Task: estimate the r²SCAN (Freysoldt) result for threefold vacancy beside Sc in polar HfO2 at Δμ(O) = −3.8 eV (remark: Fermi level 2 eV below the conduction edge).
Answer: ΔEf 2.09 eV